Computed values

## columbium (Nb) (space group Im-3m, cubic), free-standing 1.17 nm thick (110) film, 5 atomic layers thick, top surface covered by an ordered oxygen overlayer at 6.4 atoms nm⁻², T = 300 K, current ∥ [1-1-1], from atomic-sphere projections
r²SCAN results
share of the ballistic conductance (on the adsorbed O): 1.3 %
share of the ballistic conductance (layer 1 from the top): 17.5 %
share of the ballistic conductance (layer 2 from the top): 18.6 %
share of the ballistic conductance (layer 3 from the top): 21.6 %
share of the ballistic conductance (layer 4 from the top): 18.4 %
share of the ballistic conductance (layer 5 from the top): 22.7 %

## tungsten monocarbide (WC) (space group P-6m2, hexagonal), free-standing 1.49 nm diameter [10-10] nanowire, 84 atoms/cell, cell formula W₄₂C₄₂, 300 K, I ∥ wire axis, site-projected within atomic spheres
r²SCAN results
remark: magnetic here, unlike the bulk, perhaps spuriously; functionals differ widely on its moments; the k-mesh may miscount a channel
share of the ballistic conductance (on the undercoordinated atoms): 70.0 %

## OsSi (space group Pm-3m), free-standing 2.97 nm thick (111) film, 35 atomic layers, both faces Si-terminated, 300 K, current along [10-1], by projection on atomic spheres
r²SCAN results
share of the ballistic conductance (layer 1 from the top, Si): 1.5 %
share of the ballistic conductance (layer 2 from the top, Os): 8.1 %
share of the ballistic conductance (layer 3 from the top, Si): 1.4 %
share of the ballistic conductance (layer 4 from the top, Os): 5.0 %
share of the ballistic conductance (layer 5 from the top, Si): 1.1 %
share of the ballistic conductance (layer 6 from the top, Os): 4.2 %

## CuAl2 (space group I4/mcm), free-standing 0.75 nm thick (101) film, 12 atomic layers, both faces Al-terminated and cut 0.34 Å above the next Cu layer, with 4.3 Cl atoms/nm² adsorbed in an ordered layer on the top face, 300 K, current along [1-1-1], by projection on atomic spheres
r²SCAN results
share of the ballistic conductance (on the adsorbed Cl): 3.5 %
share of the ballistic conductance (layer 1 from the top, Al): 4.8 %
share of the ballistic conductance (layer 2 from the top, Cu): 12.8 %
share of the ballistic conductance (layer 3 from the top, Al): 4.8 %
share of the ballistic conductance (layer 4 from the top, Al): 5.2 %
share of the ballistic conductance (layer 5 from the top, Cu): 12.3 %

## titanium disilicide (TiSi₂) (space group Fddd, orthorhombic), free-standing 0.87 nm thick (111) film, a < b < c setting, 14 atomic layers, Si-terminated on both faces with the cut 0.28 Å above the next Si layer, ordered H adlayer of 4.4 atoms/nm² on the top face, 300 K, current along [1-10], projected onto atomic spheres
r²SCAN results
share of the ballistic conductance (layer 6 from the top, Si): 1.4 %
share of the ballistic conductance (layer 7 from the top, Si): 2.0 %
share of the ballistic conductance (layer 8 from the top, Si): 2.2 %
share of the ballistic conductance (layer 9 from the top, Si): 1.9 %
share of the ballistic conductance (layer 10 from the top, Ti): 20.6 %
share of the ballistic conductance (layer 11 from the top, Ti): 20.4 %

## metallic rhodium (Rh) (space group Fm-3m, cubic), free-standing 3.08 nm thick (111) film, 14 atomic layers thick, top surface covered by an ordered hydrogen overlayer at 8 atoms nm⁻², T = 300 K, current ∥ [10-1], from atomic-sphere projections
r²SCAN results
remark: magnetic here, unlike the bulk, perhaps spuriously; functionals differ widely on its moments
share of the ballistic conductance (on the adsorbed H): 0.0 %
share of the ballistic conductance (layer 1 from the top): 7.6 %
share of the ballistic conductance (layer 2 from the top): 7.9 %
share of the ballistic conductance (layer 3 from the top): 6.6 %
share of the ballistic conductance (layer 4 from the top): 6.7 %
share of the ballistic conductance (layer 5 from the top): 7.1 %

## Pt2Al3 (space group P-3m1), free-standing 1.17 nm thick (10-10) film, 10 atomic layers, both faces Al-terminated, 300 K, current along [1-210], by projection on atomic spheres
r²SCAN results
share of the ballistic conductance (layer 1 from the top, Al): 3.0 %
share of the ballistic conductance (layer 2 from the top, Al/Pt): 12.3 %
share of the ballistic conductance (layer 3 from the top, Al/Pt): 14.1 %
share of the ballistic conductance (layer 4 from the top, Al): 1.7 %
share of the ballistic conductance (layer 5 from the top, Al/Pt): 18.9 %

## Al₃Cu₂ (space group P-3m1, trigonal), free-standing 2.91 nm thick (10-10) film, 25 atomic layers, Al-terminated on both sides, T = 300 K, transport along [1-210], projected onto atomic spheres
r²SCAN results
share of the ballistic conductance (layer 1 from the top, Al): 3.8 %
share of the ballistic conductance (layer 2 from the top, Al/Cu): 6.9 %
share of the ballistic conductance (layer 3 from the top, Al/Cu): 5.8 %
share of the ballistic conductance (layer 4 from the top, Al): 1.7 %
share of the ballistic conductance (layer 5 from the top, Al/Cu): 4.9 %
share of the ballistic conductance (layer 6 from the top, Al/Cu): 5.2 %

## Al₃Ir (space group P6₃/mmc, hexagonal), free-standing 0.92 nm diameter [10-10] nanowire, 32 atoms/cell, cell formula Al₂₄Ir₈, 300 K, I ∥ wire axis, site-projected within atomic spheres
r²SCAN results
remark: partly reconstructed from the ideal cut
share of the ballistic conductance (on the undercoordinated atoms): 92.0 %

## tantalum(III) nitride (TaN) (space group Fm-3m, cubic), free-standing 1.76 nm thick (100) film, 8-layer slab at 300 K, current in the [011] direction, from site projections within atomic spheres
r²SCAN results
share of the ballistic conductance (layer 1 from the top, Ta/N): 13.5 %
share of the ballistic conductance (layer 2 from the top, Ta/N): 14.1 %
share of the ballistic conductance (layer 3 from the top, Ta/N): 11.9 %
share of the ballistic conductance (layer 4 from the top, Ta/N): 10.5 %
share of the ballistic conductance (layer 5 from the top, Ta/N): 10.5 %
share of the ballistic conductance (layer 6 from the top, Ta/N): 11.9 %

## Al2Sc (space group Fd-3m), free-standing 2.4 nm thick (111) film, 21 atomic layers, both faces Al-terminated and cut 1.64 Å above the next Sc layer, 300 K, current along [10-1], by projection on atomic spheres
r²SCAN results
share of the ballistic conductance (layer 7 from the top, Al): 0.8 %
share of the ballistic conductance (layer 8 from the top, Sc): 8.4 %
share of the ballistic conductance (layer 9 from the top, Al): 2.1 %
share of the ballistic conductance (layer 10 from the top, Sc): 8.4 %
share of the ballistic conductance (layer 11 from the top, Al): 0.7 %

## niobium monoarsenide (NbAs) (space group I4₁md, tetragonal), free-standing 1.81 nm thick (112) film, thickness: 16 atomic layers, faces: nonequivalent, top termination: Nb, T: 300 K, current direction: [1-10], projection: atomic spheres
r²SCAN results
remark: magnetic here, unlike the bulk, perhaps spuriously; functionals differ widely on its moments; another spin state competes; the density wasn't fully converged
share of the ballistic conductance (layer 13 from the top, Nb): 8.0 %
share of the ballistic conductance (layer 14 from the top, As): 1.3 %
share of the ballistic conductance (layer 15 from the top, Nb): 28.3 %
share of the ballistic conductance (layer 16 from the top, As): 2.2 %